DFT results

compound & theory & calculated HISS band gap [eV] & calculated difference between the lowest direct and fundamental band gaps (E$_{dir}$ − E$_g$) in HISS [eV] & experimental value \\
\hline
2H-ZnSe & HISS & 2.90 & 0.00 & band gap 2.8 eV (wurtzite, 300 K, direct) \\